Calculated properties

| compound | space group | theory | calculated minimum direct band gap (G0W0+SOC) [eV] | calculated minimum direct gap minus fundamental gap from G0W0 with spin-orbit coupling [eV] |
|---|---|---|---|---|
| Al$_{5}$O$_{12}$Sc$_{3}$ | Ia-3d | G₀W₀@r²SCAN | 7.06 | 0.04 |
| Au$_{2}$O$_{3}$Si | P2$_{1}$2$_{1}$2$_{1}$ | G₀W₀@r²SCAN (with r²SCAN's spin-orbit coupling added) | 3.39 | 0.32 |
| FNZr | P2$_{1}$/c | G₀W₀@r²SCAN (with r²SCAN's spin-orbit coupling added) | 3.99 | 0.46 |
| CdGeTe$_{4}$Tl$_{2}$ | I-42m | G₀W₀@r²SCAN (with r²SCAN's spin-orbit coupling added) | 0.90 | 0.06 |
| K$_{2}$O$_{7}$Pb$_{2}$Ti$_{2}$ | P-3 | G₀W₀@r²SCAN (with r²SCAN's spin-orbit coupling added) | 5.15 | 0.39 |
| Al$_{3}$InTe$_{4}$ | P6$_{3}$mc | G₀W₀@r²SCAN (with r²SCAN's spin-orbit coupling added) | 2.45 | 0.46 |
| O$_{6}$PbTi$_{2}$ | Pbcn | G₀W₀@r²SCAN (with r²SCAN's spin-orbit coupling added) | 3.36 | 0.11 |
| AsGa$_{4}$Sb$_{3}$ | I-42m | G₀W₀@r²SCAN (with r²SCAN's spin-orbit coupling added) | 0.65 | 0.00 |
| Bi$_{2}$O$_{9}$SrTa$_{2}$ | I4/mmm | G₀W₀@r²SCAN (with r²SCAN's spin-orbit coupling added) | 3.67 | 0.48 |
| chalcopyrite CaGeN$_{2}$ | - | G₀W₀@r²SCAN (with r²SCAN's spin-orbit coupling added) | 4.26 | 0.00 |
| CdSSeZn | R3m | G₀W₀@r²SCAN (with r²SCAN's spin-orbit coupling added) | 1.85 | 0.00 |
| B$_{2}$O$_{12}$Pb$_{6}$W | Cmcm | G₀W₀@r²SCAN (with r²SCAN's spin-orbit coupling added) | 3.74 | 0.04 |
| CN$_{4}$O$_{2}$Rb | P-1 | G₀W₀@r²SCAN (with r²SCAN's spin-orbit coupling added) | 4.75 | 0.00 |
| HfN$_{2}$Zn | P3m1 | G₀W₀@r²SCAN (with r²SCAN's spin-orbit coupling added) | 3.66 | 0.34 |
| HfO2 | Pca21 | G₀W₀@r²SCAN (with r²SCAN's spin-orbit coupling added) | 6.76 | 0.29 |
| Lu$_{3}$O$_{12}$Sb$_{5}$ | I-43m | G₀W₀@r²SCAN (with r²SCAN's spin-orbit coupling added) | 4.90 | 0.02 |
| Nb$_{2}$O$_{7}$Sr$_{2}$ | P-1 | G₀W₀@r²SCAN (with r²SCAN's spin-orbit coupling added) | 5.63 | 0.00 |
| CdGa$_{2}$Se$_{4}$ | I4/m | G₀W₀@r²SCAN (with r²SCAN's spin-orbit coupling added) | 2.47 | 0.24 |
| Ge4Se3S | Pmn21 | G₀W₀@r²SCAN (with r²SCAN's spin-orbit coupling added) | 1.11 | 0.02 |
| InS$_{3}$Y | P2$_{1}$/m | G₀W₀@r²SCAN (with r²SCAN's spin-orbit coupling added) | 3.55 | 0.04 |
| Rb2Zn3SiP4 | C222 | G₀W₀@r²SCAN (with r²SCAN's spin-orbit coupling added) | 1.68 | 0.00 |
| NbBO4 | I41/amd | G₀W₀@r²SCAN (with r²SCAN's spin-orbit coupling added) | 4.35 | 0.00 |
| YAG (Y3Al5O12) | Ia-3d | G₀W₀@r²SCAN (with r²SCAN's spin-orbit coupling added) | 7.41 | 0.00 |
| In$_{3}$O$_{12}$Sb$_{5}$ | I-43m | G₀W₀@r²SCAN (with r²SCAN's spin-orbit coupling added) | 4.01 | 0.00 |
| Al$_{3}$As$_{4}$Ga | P-43m | G₀W₀@r²SCAN (with r²SCAN's spin-orbit coupling added) | 2.26 | 0.19 |
| CdMg$_{2}$Se$_{3}$ | Cc | G₀W₀@r²SCAN (with r²SCAN's spin-orbit coupling added) | 3.40 | 0.00 |
| BaCa2(CO3)2F2 | Cmcm | G₀W₀@r²SCAN (with r²SCAN's spin-orbit coupling added) | 8.82 | 0.00 |
| Cs$_{2}$I$_{4}$Pt | P4/mmm | G₀W₀@r²SCAN (with r²SCAN's spin-orbit coupling added) | 3.07 | 0.00 |
| CaMgF4 | C2/c | G₀W₀@r²SCAN | 11.89 | 0.04 |
| wurtzite SeZn | - | G₀W₀@r²SCAN (with r²SCAN's spin-orbit coupling added) | 2.66 | 0.00 |
| AsIn$_{4}$P$_{3}$ | I-42m | G₀W₀@r²SCAN (with r²SCAN's spin-orbit coupling added) | 1.05 | 0.00 |
| orthorhombic NaO$_{3}$Ta | Pnma | G₀W₀@r²SCAN (with r²SCAN's spin-orbit coupling added) | 4.51 | 0.00 |